First-principles data

When the reaction Hf(NH)F4* → Hf(NH)F3* + F* on Hf/N-terminated HfN(100) is calculated with optB88-vdW//rev-vdW-DF2 (remark: the same calculation in rev-vdW-DF2 missed its lab check), the transition-state energy relative to the adsorbed reactant is 1.26 eV.
When an Y-on-Hf substitution complexed with an O vacancy defect in hafnon (HfO₄Si) (charge 0, spin 1/2, about Cs symmetry, nucleus: Si with 3 O at 1.61 to 1.62 Å, with the most spin) is calculated with DFT-HSE06 (remark: this charge is never the stable one; the isotropic part lacks core polarization), the ²⁹Si isotropic hyperfine coupling constant is -554 MHz and the A_dip(²⁹Si) (A∥ = A_iso + 2A_dip) is -43.9 MHz.
We ran DFT-r2SCAN on a native O interstitial in monoclinic O₂Zr (total magnetic moment 0 μB for q = 0 and 1 μB for q = -1) (remark: a lower electronic state was found; one charge is never the lowest (negative U); one vibration describes it poorly; such values missed their lab check) and found that its electron–phonon coupling strength (Huang–Rhys factor) in charge state 0, from the geometry of charge state -1 is 55, its effective vibrational energy ħΩ of the charge 0 state along the 0/-1 configuration coordinate is 38 meV and its effective vibrational energy ħΩ of the charge -1 state along the 0/-1 configuration coordinate is 28 meV.
We ran r2SCAN ΔSCF on r2SCAN+rVV10 geometries on a C atom (bonded to H and 2 C; one of 2 alike) of intact adsorbed (1,3-cyclohexadiene)(methylcyclopentadienyl)iridium on Ir(111) with a quarter monolayer of O adsorbed at fcc hollows in a (2×2) pattern (adsorption density 0.98 nm⁻²) (remark: not checked against measurements; partly dissociated, with a bond stretched by over 18%; a bond of the surface opens) and found that its core-level C 1s binding-energy shift (relative to C bonded to H, 2 C and Ir in gaseous Ir(MeCp)(chd), C-C 1.42 to 1.43 Å, C-Ir 2.27 Å, after adding the adsorbate-free surface's work function) is -1.22 eV, its initial-state part of the C 1s shift (relative to C bonded to H, 2 C and Ir in gaseous Ir(MeCp)(chd), C-C 1.42 to 1.43 Å, C-Ir 2.27 Å, after adding the adsorbate-free surface's work function) is 1.02 eV and its final-state (screening) part of the C 1s shift (relative to C bonded to H, 2 C and Ir in gaseous Ir(MeCp)(chd), C-C 1.42 to 1.43 Å, C-Ir 2.27 Å, after adding the adsorbate-free surface's work function) is -2.24 eV.
When the aqueous cleavage of the Si-N bond of SiF3-NHSi(NH2)3 (a cluster model of silicon nitride) by HF with H3O⁺ (3 further explicit waters, etchant at 1 mol/L, its parts already together, associative path) is calculated with LC-ωPBE-D3(BJ)/SMD//B3LYP-D4 (remark: this method missed its lab check; ωB97M-V's Si-N barriers are far below those from measured etch rates), the Gibbs energy of activation at 25 °C taken as the largest increase from the reactants or any preceding minimum is 39.7 kJ/mol and the base-10 logarithm of the per-bond Eyring rate in s⁻¹ at 25 °C and a pre-associated etchant concentration of 1 mol L⁻¹ is 5.8.
When a Ga-on-As antisite complexed with a N-on-As substitution in zincblende AsGa (q = -1, S = 1/2, approximately C1 symmetry) is calculated with DFT-HSE06, the spin population summed over all As atoms is 0.37 electrons, the spin population summed over all Ga atoms is 0.63 electrons and the spin population summed over all N atoms is 0.00 electrons.
We ran PBEsol on HSE06 geometries on a native O interstitial complexed with a native O interstitial in hexagonal La₂O₃ (charge -1, spin 1/2, about C1 symmetry, nucleus: La with 7 O at 2.34 to 2.75 Å, 4.83 Å from the atom with the most spin) (remark: this charge is never the stable one; the isotropic part lacks core polarization) and found that its ¹³⁹La Fermi contact hyperfine coupling is 36.7 MHz and its axial component T of the ¹³⁹La A-tensor (A∥ = a_iso + 2T) is 10.7 MHz.
We ran r2SCAN+rVV10 on 3-atom W cluster on H-covered Si(100)-(2×1), each dimer atom bearing one H (lowest-energy structure found, surface reactions included) (remark: this method missed its lab check; an atom lies within the surface; includes the cost of raising sunken adatoms to the surface; it reacts with the surface, and a lower structure may well be missing) and found that its average adatom–adatom binding energy per atom of the cluster, isolated-adatom reference (positive = attractive) is 0.84 eV.
When the reaction N-SiH2(NEt2)* + N2H4 → N-SiH2(NHNH2)* + HNEt2 (co-reactant's ligand exchange; following N-H* + SiH2(NEt2)2 → N-SiH2(NEt2)* + HNEt2; the grafted Si is bonded to one NH of the surface) on β-Si3N4(0001) with 6.0 NH2 and 6.0 NH per nm² (1.50 nm² cell) is calculated with transition-state theory on HSE06-D3(BJ)//r2SCAN+rVV10 with a CCSD(T) cluster correction (remark: r2SCAN+rVV10 missed its lab check on barriers), the base-10 logarithm of the forward reaction rate constant (s⁻¹) from the adsorbed complex at 300 °C is -1.2 and the base-10 logarithm of the forward reaction rate constant (s⁻¹) from the adsorbed complex at 400 °C is 0.8.
We ran PBEsol ΔSCF on r2SCAN+rVV10 geometries on a surface Co atom (bonded to 9 Co, and to Ga of the adsorbate; 0.2 Å above the adsorbate-free surface's top heavy atom; one of 3 alike) beside intact adsorbed GaEt3 on Co(0001) (clean surface) (adsorption density 1.19 nm⁻²) (remark: its lab check passed, but had no case like this; its calibration, in a metal, may not carry over; at best metastable, as a reacted form is lower; about the mean of a spin-split line) and found that its Co 2p3/2 binding energy (referenced to the Fermi level, calibrated to one measured line) is 778.18 eV.
When a Sn-on-Si substitution in zincblende GeSi (modeled as ordered, uncharged defect) is calculated with PBEsol (partly with r2SCAN force constants) + T-matrix (remark: not checked against measurements; the real, disordered material conducts heat much less well), the minimum resonant phonon-scattering frequency, sharp or broad, from the phase shifts δ(ω) is 2.0 THz.
When O-vacancy defect in a-In-Ga-Zn-O of metal composition In:Ga:Zn = 2:3:1 (atomic) (sample #8, 174 atoms) is calculated with HSE06 (relaxed in HSE06) + transition-state theory with r2SCAN prefactors (remark: a learned potential made the glass; not checked against measurements; corrected for the glass's own relaxation), the log10 diffusion coefficient (cm²/s) of the defect with charge +2 at T = 100 °C is -16.3, the log10 diffusion coefficient (cm²/s) of the defect with charge +2 at T = 200 °C is -13.3, the log10 diffusion coefficient (cm²/s) of the defect with charge +2 at T = 300 °C is -11.3 and the log10 diffusion coefficient (cm²/s) of the defect with charge +2 at T = 400 °C is -10.0.
When the surface reaction SiCl₄* → SiCl₃* + Cl* on silicon-terminated NiSi₂(111) precovered with 3.5 CH₃/nm² (surface cell area 1.15 nm²) is calculated with harmonic transition-state theory on r2SCAN+rVV10//rev-vdW-DF2 (remark: the same calculation in rev-vdW-DF2 missed its lab check on clean surfaces' barriers; the saddle is mainly another motion than the bond's breaking), the log10 of the forward rate constant in s⁻¹ at 200 °C is 0.6, the log10 of the forward rate constant in s⁻¹ at 300 °C is 2.6, the log10 of the forward rate constant in s⁻¹ at 400 °C is 4.1, the log10 of the reverse rate coefficient in s⁻¹ per surface site at 300 °C, for unit coverages of the reacting species is -4.9 and the log10 of the probability of reaction per impinging gas molecule at 300 °C, provided the layer does not block it is -9.7.
When a surface Ni atom (bonded to 9 Ni, and to Cl of the adsorbate; level with the adsorbate-free surface's top heavy atom; one of 3 alike) beside the adsorbed product of the step MoO2Cl2 → MoO2Cl* + Cl* on bare Ni(111) (coverage 1.20 per nm²) is calculated with r2SCAN on r2SCAN+rVV10 geometries (remark: the product may have lower forms), the atoms-in-molecules (AIM) charge on Ni in the ground state is 0.12 e, the atoms-in-molecules (AIM) charge on Ni with the core vacancy present and its charge counted is 0.25 e, the Ni local magnetic moment (spin part, ground state) is 0.75 μB, the local spin moment of Ni in the presence of the core hole is -0.04 μB and the initial-state ΔBE(Ni 2p3/2) range across like atoms (max − min) is 0.10 eV.
When the reaction TiO(CH3CH(CH3)O)3* → TiO(CH3CH(CH3)O)2* + CH3CH(CH3)O* on N/Ti-terminated TiN(100) is calculated with harmonic transition-state theory on RPBE//rev-vdW-DF2, the log10 of the forward rate constant in s⁻¹ at 200 °C is -1.4, the log10 of the forward rate constant in s⁻¹ at 300 °C is 1.1, the log10 of the forward rate constant in s⁻¹ at 400 °C is 2.9 and the log10 of the reverse rate coefficient in s⁻¹ per surface site at 300 °C, for unit coverages of the reacting species is 2.6.
When an O atom (bonded to 2 Si at 1.62 to 1.63 Å and 1 Zr at 2.73 Å; 3.8 Å from the defect's centre; 0.7 Å into the amorphous SiO2 from the interface) at interstitial H (charge -1; 0.4 Å into the amorphous SiO2 from the interface) in a stack of amorphous ZrO2 on amorphous SiO2 is calculated with HSE06 ΔSCF (remark: atoms' shifts narrowly missed their lab check; one small model of the interface; includes a wider rearrangement of the stack), the ΔBE (O 1s, same atom, with defect minus without) is -0.74 eV.
When an In atom (bonded to 5 O; 3.40 Å from the defect) at interstitial H (charge +1; as a hydroxyl; nearest metals Zn at 2.5 Å, In at 2.6 Å, In at 2.6 Å, In at 3.3 Å and Zn at 3.4 Å) in amorphous InGaZnO_x (In/Ga/Zn molar ratio 4/1/1) is calculated with DFT-r2SCAN (remark: such values missed their lab check, which had only other elements; a learned potential made the glass), the ¹¹⁵In C_Q is -201 MHz and the asymmetry parameter of the nuclear quadrupole interaction is 0.74.
We ran LAK with a full core hole on r2SCAN geometries on an O atom (neighbours In at 2.15 Å (which has 5 O), In at 2.22 Å (6 O), In at 2.23 Å (5 O), In at 2.33 Å (6 O)) in amorphous form of In₂O₃ (defect-free quenched configuration #5, spectral broadening 1 eV, measured ZnO peak used as the energy calibration standard) (remark: such values missed their lab check; a learned potential made the glass) and found that its O K-edge absorption onset at a cross section of 0.25 Mb is 531.56 eV, its spectral centroid Ec of the oxygen K-edge absorption in the range 528 to 548 eV is 537.75 eV, its O K-edge NEXAFS peak position (1st of 3) is 533.4 eV, its energy position of oxygen K-edge XANES peak 2 of 3 is 537.9 eV and its O K-edge XANES peak position (peak 3 of 3) is 541.0 eV.
When the reaction Ru(C6H6)(chd)* + O* → Ru(chd)* + cyclo[CH(O)CHCHCHCHCH]* on Ru(0001) precovered with 7.5 O per nm² (1.59 nm² cell, chd: 1,3-cyclohexadiene) is calculated with harmonic transition-state theory on RPBE//rev-vdW-DF2 (remark: the path may rise further; only an estimate, as no saddle converged; may be too fast, as any rise to the separated fragments isn't counted), the 200 °C forward rate constant per site at unit coverages, log10(k/s⁻¹) is 0.1, the 300 °C forward rate constant per site at unit coverages, log10(k/s⁻¹) is 2.1 and the 400 °C forward rate constant per site at unit coverages, log10(k/s⁻¹) is 3.6.
We ran RPBE on r2SCAN geometries on antimony interstitial in amorphous Ru₅₀Ti₅₀ (optimized from starting points in the largest free-volume pockets, avg. over sites) (remark: the same calculation in r2SCAN missed its lab check; a learned potential made the glass; single hops understate the barrier to diffusion) and found that its lowest barrier for a single hop is 0.83 eV.
When AlH(CH₃) on RuAl(100) with Al termination and an F precoverage of 13.0 per nm² (surface cell area 1.07 nm²) is calculated with rev-vdW-DF2 (remark: a bond is so stretched that an adsorbate may be little more than its pieces; the layer rearranges into a higher form than its reference, and a lower one may exist), the Bader charge on the adsorbate (net) is 1.37 e, the work function shift upon adsorption is -1.14 eV and the highest harmonic vibrational frequency of the adsorbate is 3026 1/cm.
We ran r2SCAN+rVV10 on the reaction Al(CH3)2* → AlCH3* + CH3* (decomposition of an adsorbed fragment; the group's CH3 moves to a surface Al atom that is three or more bonds from its site, and its Al atom bonds to a surface N atom that is two bonds from its site) at two bonded surface atoms (Al-H and N-Al(CH3)2) on otherwise clean AlN(10-10) (1.23 nm² cell) and found that its d(C–Al) of the new bond in the product is 1.97 angstrom and its d(Al–N) of the new bond in the product is 2.00 angstrom.
We ran optB88-vdW//rev-vdW-DF2 on the reaction Hf(MeCp)(CH3)* → Hf(MeCp)* + CH3* on Si-terminated HfSi(210) (axes b < c < a) (remark: the same calculation in rev-vdW-DF2 missed its lab check) and found that its transition-state energy relative to the adsorbed reactant is 1.39 eV.
When Zn/Sn co-substituted wurtzite GaN with cation-site fractions of 12.5% Zn and 12.5% Sn (fully relaxed, one Ga₃₆Zn₆Sn₆N₄₈ SQS, uniform switching through the layered hexagonal (P6_3/mmc) structure) is calculated with HSE06 on r2SCAN+rVV10 geometries (remark: not checked against measurements), the polarisation switching barrier is 402.1 meV per formula unit.
We ran PBEsol on r2SCAN geometries on an extra Nb atom in amorphous Ru46W28N26 (relaxed from the largest voids, mean over sites) (remark: not checked against measurements; a learned potential made the glass; the glass settled further at some sites; an estimate, as the glass settled further at some sites) and found that its E_sol vs. bulk Nb is -0.87 eV.
When the reaction Al(MeCp)(CH3)* → Al(MeCp)* + CH3* on Al-terminated D023-ZrAl3(110) is calculated with r2SCAN+rVV10//rev-vdW-DF2 (remark: this method puts whole depositions too far uphill), the reaction energy relative to isolated adsorbed species, without coadsorbate interactions is -0.10 eV.
When a threefold-coordinated Ge with a dangling bond, bonded to two Ge and one Si, near the interface of SiO₂ on strain-relaxed Si₀.₂₅Ge₀.₇₅(001) (0.5 Å into the Si0.25Ge0.75 from interface 2, total charge 0, reaction: Ge• + H2O → Ge-OH + H) is calculated with HISS (remark: one path at one site in one model; the released atom ends up bonded, not free; an end point may not be fully relaxed; more than one step, with one saddle converged; not checked against measurements), the transition-state energy relative to the isolated neutral dangling bond and gas-phase H₂O is 1.94 eV.
We ran transition-state theory on r2SCAN+rVV10 on the reaction O-H* + TiCp(OMe)3 → O-Ti(C5H5)(OMe)2* + MeOH (first ligand exchange) on hydroxylated anatase TiO2(001), with 4.7 terminal OH per nm² (1.28 nm² cell) (remark: this method missed its lab check on barriers; a higher saddle may lie on the way; a lower path may exist; the products lie above the transition state) and found that its log10 of the surface reaction rate constant in s⁻¹, starting from the adsorbed state, at 100 °C is 5.7, its log10 of the surface reaction rate constant in s⁻¹, starting from the adsorbed state, at 200 °C is 7.3, its log10 of the surface reaction rate constant in s⁻¹, starting from the adsorbed state, at 300 °C is 8.3 and its log10 of the surface reaction rate constant in s⁻¹, starting from the adsorbed state, at 400 °C is 9.0.
We ran HISS on a B-on-Ga substitution complexed with a Li-on-Ga substitution in wurtzite GaN (total magnetic moment 1 μB for q = -1 and 0 μB for q = -2) (remark: such values missed their lab check) and found that its reorganisation energy λ for q = -1, starting at the q = -2 equilibrium geometry is 0.92 eV, its electron–phonon coupling strength (Huang–Rhys factor) in charge state -1, from the geometry of charge state -2 is 19, its effective vibrational energy ħΩ of the charge -1 state along the -1/-2 configuration coordinate is 44 meV, its reorganisation energy λ for q = -2, starting at the q = -1 equilibrium geometry is 0.96 eV, its electron–phonon coupling strength (Huang–Rhys factor) in charge state -2, from the geometry of charge state -1 is 18 and its effective vibrational energy ħΩ of the charge -2 state along the -1/-2 configuration coordinate is 49 meV.
When the band of the skeletal bend at CH bonded to two C and two Mo (mixed with the skeletal bend at CH bonded to two C and Mo; the lower in wavenumber of 2 such; one mode per cell) at the reacting site after the step C5H5* → C5H4* + H* (earlier: Cp is adsorbed alone) on Mo(110) (clean) (cell area 1.1 nm²) is calculated with r2SCAN+rVV10 (remark: the product may have lower forms), the relative contribution of the named vibration to the band is 41 %.
When water attack on the Si-P bond of the SiF₃-PH₂ cluster (a model of phosphorus-doped silicon) in aqueous media, with cleavage of that bond (3 additional explicit water molecules, pure water, associative mechanism) is calculated with ωB97M-V/SMD//B3LYP-D4 (remark: this method missed its lab check), the relative free energy ΔG of the adduct IM1 at 25 °C (separated reactants taken as zero) is 15.0 kJ/mol, the ΔG(IM2) relative to isolated reactants (adduct, T = 25 °C) is 15.9 kJ/mol, the ΔG‡ of TS3 (step with 2 H transfers) with respect to the separated reactants at 25 °C is 48.6 kJ/mol, the free energy of adduct intermediate IM3 with respect to the isolated reactants at 25 °C is 7.2 kJ/mol, the ΔG_IM4 relative to the sum of the isolated reactants (adduct, T = 25 °C) is -31.2 kJ/mol and the Gibbs energy of TS-5 relative to the free reactants, Si-P breaks and H transfer, at 25 °C is -23.8 kJ/mol.
When a Zr atom (bonded to 4 N, and to F of the surface) of intact adsorbed Zr(NMe2)4 on (101) facet of SiO₂ in the α-cristobalite phase capped with 4.9 F per nm² (adsorption density 0.61 nm⁻²) is calculated with HSE06 ΔSCF on r2SCAN+rVV10 geometries (remark: not checked against measurements; at best metastable, as a reacted form is lower; less sure for a transition metal in a compound), the CLS of Zr 3d5/2 relative to Zr coordinated to 4 N in Zr(NMe2)4 vapour is 1.22 eV.